| Formula | Space group | Method | Result |
|---|---|---|---|
| C15H11Cl2NO4 | P-1 | r²SCAN+rVV10 | minimum H–O interatomic distance 0.98 Å; minimum C–H interatomic distance 1.08 Å; minimum C–O interatomic distance 1.22 Å; minimum O–N interatomic distance 1.23 Å; nearest-neighbour spacing d(C–C) 1.38 Å; minimum C–Cl interatomic distance 1.74 Å |
| β-K2SO4-type Cl4CoRb2 | - | r²SCAN+U+rVV10 | number of 4p electrons per rubidium atom in filled states 6.0; band center ε_4p − E_VBM of occupied Rb states -9.05 eV; number of 3d electrons per cobalt atom in filled states 7.2; band center ε_3d − E_VBM of occupied Co states -2.74 eV; number of 3p electrons per chlorine atom in filled states 5.7; band center ε_3p − E_VBM of occupied Cl states -1.68 eV |